First-principles data

substitutional Ni–S vacancy complex, with Ni at the W site, in freestanding monolayer 2H-WS2
functional: DFT-HSE06
remark: not checked against measurements
binding energy of the complex (neutral defects, energy cost of separating the pair): 1.89 eV